Calculated properties

GGA-PBEsol gives tetragonal perovskite PbTiO3 (+3% biaxial (001) strain at constant perpendicular cell length) (remark: without LO-TO splitting) a highest zone-center phonon of 670 cm⁻¹. Measurements on unstrained PbTiO3 (tetragonal, P4mm) find a highest zone-centre phonon of 794 cm⁻¹ (single crystal, A1(LO3) mode, Raman).
GGA-PBE predicts that Li6TeO6 (R-3) (remark: without LO-TO splitting) has a highest zone-center phonon of 682 cm⁻¹.
PET-OMat-S+D3(BJ) (machine-learned potential) gives BaI2 (Pnma) (remark: without LO-TO splitting) a highest zone-center phonon of 110 cm⁻¹.
GGA-PBE predicts that tetragonal ordered Mo0.5W0.5O3 (P4mm) ((001) plane strained biaxially by -1.6%) (remark: without LO-TO splitting) has a highest zone-center phonon of 1032 cm⁻¹.